DFT results

compound & space group & method & total magnetic moment per atom [Bohr magnetons per atom] \\
\hline
K$_2$Ba$_2$O$_6$ & C2/m & HSEsol & 0.00 \\
FrRbS & Pnma & rev-vdW-DF2 & 0.00 \\